GaBSi₄As₂ (I-4, tetragonal)
functional: LAK
remark: doubtful: it includes the strain energy of another functional's geometry
formation energy: 0.04 eV/atom

La6LuSe8 (Fm-3m)
functional: DFT (PBEsol)
formation energy: -1.98 eV/atom